Computed values

## monoclinic Na2AuGaF6 (#12)
DFT-PBEsol results
cell volume per atom: 14.6 Å³ per atom

## tetragonal MgScIn6 (#123)
LAK results
remark: doubtful: it includes the strain energy of another functional's geometry
formation energy per atom: -0.14 eV atom⁻¹